Calculated properties

crystal  space group  theory  result
ordered Sr0.5Ca0.5ZnSi  P-3m1, trigonal  PBEsol  lowest optical phonon at the zone centre (negative if imaginary) 94.63 cm⁻¹
B2 PdCu  -  PBEsol  highest zone-centre vibration of the computed cell 225.2 cm⁻¹; Poisson's ratio (Hill average) 0.369